With r²SCAN, we obtain for BaHgGe2O6 in P21 a volume per atom of 17.3 Å3/atom. Calculations on LaTiVO6 in P-1 with r²SCAN yield a volume per atom of 14.1 Å3/atom. With r²SCAN, we obtain for ordered Sc0.25In0.75N in P63mc a volume per atom of 15.3 Å3/atom. With r2SCAN+rVV10, we obtain for BiInS2 in P21/m a volume per atom of 25.8 Å3/atom.